First-principles data

We ran PBEsol on HSE06 geometries on Cd_Al in w-aluminium nitride (charge +1, spin 1, about C1 symmetry, nucleus: Al with 4 N at 1.88 to 1.89 Å, 3.81 Å from the atom with the most spin) and found that its ²⁷Al quadrupolar coupling constant is -2.72 MHz and its site spin magnetisation (Voronoi-cell integration) is 0.006 electrons.